Calculated properties

B on Ni's site in amorphous Ni60Nb40 (mean over sites) was studied in DFT-r2SCAN (remark: this method missed its lab check; a learned potential made the glass; some hops differ from the host atom's; only 2 sites gave a value; sites were chosen for an easy hop of the host's atom), where its activation energy offset from nickel self-diffusion by vacancy hopping (migration energy difference minus vacancy binding energy) equals 0.01 eV.